Computed values

Compound	Symmetry	Theory	Remark	Formation energy [eV atom⁻¹]	measured
trigonal Al3B3N5As	P3m1	PET-MAD-S 1.6 (machine-learned potential)	doubtful: it includes the strain energy of another functional's geometry	-0.54	-
orthorhombic ScNbSn2	Pmn21	PBE	-	-0.21	-
InB3P4	P-43m	PBE	-	0.06	-
hexagonal Sc2GaAlO6	P-6m2	LDA	doubtful: it includes the strain energy of another functional's geometry	-3.33	-
trigonal K3AgCr2O8	P-3m1	r2SCAN	doubtful: it includes the strain energy of another functional's geometry	-1.88	-
trigonal B2NSb	P-3m1	rev-vdW-DF2	-	1.52	-
monoclinic HfTaSe4	P2/m	LDA	doubtful: it includes the strain energy of another functional's geometry	-1.05	-
Co6ZrSiGe5	P6mm	PBE	doubtful: it includes the strain energy of another functional's geometry	-0.33	-
hexagonal Ag4Bi3Sb	P-6m2	MACE-MPA-0 (machine-learned potential)	-	0.06	-
monoclinic Ga3AlO6	Cm	MACE-MPA-0 (machine-learned potential)	-	-2.30	-
orthorhombic Ga4PAs2Sb	Amm2	vdW-DF-cx	doubtful: it includes the strain energy of another functional's geometry	-0.25	-
tetragonal SrPd2As2	P4/mmm	PET-OMat-S (machine-learned potential)	-	-0.74	-
rhombohedral MnRu3	R-3m	PBEsol	not the ground state	0.46	-
trigonal NaSbTe2	P3m1	r2SCAN	-	-0.41	-
tetragonal Pb2HfSnO6	I4/m	PBE	-	-1.99	-
NbTa	R-3m	WC	-	0.30	-
orthorhombic FeCo2Ni4Au	Pmm2	vdW-DF2	doubtful: it includes the strain energy of another functional's geometry	0.20	-
cubic SnO (tin(II) oxide)	F-43m	rev-vdW-DF2	-	-0.97	SnO (tetragonal, P4/nmm): formation enthalpy = -286 kJ/mol, or -1.48 eV/atom
rhombohedral Sn2Ge7Si	R3m	PBEsol	doubtful: it includes the strain energy of another functional's geometry	0.06	-
monoclinic BaPbZr2O6	Pm	PBE	doubtful: it includes the strain energy of another functional's geometry	-3.05	-
trigonal CdCr2SiO6	P-3m1	PBEsol	-	-1.63	-
γ-Ge3N4	Fd-3m	LDA	-	-0.31	Ge3N4 (phase not stated): formation enthalpy = -15.7 kcal/mol (298 K)
tetragonal Sn2HfZrO6	P4/mmm	r2SCAN	-	-2.50	-
La3FeSnO8	Cmcm	PBE+U	-	-3.01	-